Within r²SCAN, CoNi2Pt [Pmm2] is found to have a total magnetic moment per atom of 0.97 μB/atom. Within r²SCAN, orthorhombic Zn2MgSrF8 [#65] is found to have a mean atoms-in-molecules (AIM) charge on Sr of 1.72 e, a mean atoms-in-molecules (AIM) charge on Mg of 1.80 e, a mean atoms-in-molecules (AIM) charge on Zn of 1.52 e and a mean atoms-in-molecules (AIM) charge on F of -0.82 e. hexagonal Sn2In3CuCa3 [#189] was studied in r²SCAN, where its density of states at the Fermi level equals 0.23 per eV per atom. Within r2SCAN+rVV10, Cs2SiOS2 [P-1] is found to have an energy above the convex hull of 33 meV atom⁻¹, a cohesive energy of the solid of 4.37 eV atom⁻¹ and a density ρ of 3.46 g/cm^3.